According to HSE, a substitutional aluminum impurity adjacent to a substitutional nitrogen impurity (Al$_\text{Ge}$–N$_\text{Ge}$) in Ge (at the measured lattice, charge -1, spin 1/2, about Cs symmetry, nucleus: Ge with 3 Ge at 2.45 to 2.46 Å, with the most spin) (remark: this charge is never the stable one; the isotropic part lacks core polarization) has an isotropic hyperfine coupling A$_{iso}$ of the ⁷³Ge nucleus of -200 MHz and a ⁷³Ge axial hyperfine parameter b (defined by A∥ = a + 2b) of -19.5 MHz.